Computed values

crystal; space group; case; theory; remark; result; experiment
Hf4VN4; I4/m; -; PBEsol; -; density of states within about 0.2 eV of the Fermi level 0.382 states/eV per atom; -
In3AlP3As; Pmm2; neutral vacancy on the As sublattice (V_As), supercell of 32 atoms; HSE03; doubtful: the moment doesn't fit the electron count, so bands are partly filled on this k-mesh; "calculated widest gap near the Fermi level 0.572 eV; calculated gap between filled and empty levels 0.000 eV; net spin moment of the cell 0.505 μB; largest spin moment on one atom 0.045 μB"; -
La5Ga4Al; P4/mmm; (101) surface, 14.6 Å film; r2SCAN+SOC; -; work function 3.23 eV; -
WRuB4; P-6m2; Mo incorporated on the W sublattice (Mo_W), 1/4 substitution; r2SCAN; -; density of states within about 0.4 eV of the Fermi level 0.296 states/eV per atom; -
Cd2OSe(110) slab; I-42d; 5.9 Å slab; LDA; doubtful: it includes the strain energy of another functional's geometry; surface energy 0.63 J/m2; -
Hf2CN; R3m; neutral vacancy on the Hf sublattice (V_Hf) (next to 1 C and 3 N), 28-site supercell, all Δμ = 0 relative to the elemental phases; HSE06; doubtful: it includes the strain energy of another functional's geometry; defect formation energy 3.92 eV; -
PdSiS3; C2/m; Bi incorporated on the Pd sublattice (Bi_Pd), 1/6 substitution; LDA; doubtful; "net spin moment of the cell 0.000 μB; largest spin moment on one atom 0.000 μB"; -
Sr4Pd3AuZn4; Pm; -; HSE06; -; calculated band gap 0.00 eV; -
Hg2Ge2P3As; C2; -; HSE06; -; volume 23.0 Å³/atom; -
β-MoSi2; P6222; In incorporated on the Mo sublattice (In_Mo), 1/9 substitution; r2SCAN; -; "lattice constant a 4.651 Å; lattice constant c 6.611 Å; mean distance from the doped site to its 10 nearest neighbours 2.735 Å; change in volume per atom 3.543 %"; -
Ti3Ga2N; P4132; S incorporated on the N sublattice (S_N), 1/4 substitution; PBEsol; -; density of states within about 0.4 eV of the Fermi level 0.627 states/eV per atom; -
rutile TiO2; P42/mnm; Ca incorporated on the Ti sublattice (Ca_Ti), 1/16 substitution; HSE06; -; "calculated widest gap near the Fermi level 2.544 eV; calculated gap between filled and empty levels 0.316 eV; net spin moment of the cell 2 μB; largest spin moment on one atom 0.317 μB"; undoped TiO2 (rutile, P42/mnm): band gap = 3.0 eV (direct)
Cu3Sc2AlSiSe8; P-4; -; PBEsol; -; volume 23.3 Å³/atom; -
TaMoFe4(10-10) slab; P-3m1; 4.0 Å slab; HSE06; doubtful: it includes the strain energy of another functional's geometry; surface energy 2.48 J/m2; -
Ba4Mg2RhCu; P-6m2; Au incorporated on the Cu sublattice (Au_Cu), 1/4 substitution; PBEsol; -; substitution energy -1.58 eV; -
ordered In0.2Ga0.8P(11-20) slab; R3m; 3.9 Å slab; HISS; -; calculated smallest direct gap 3.043 eV; -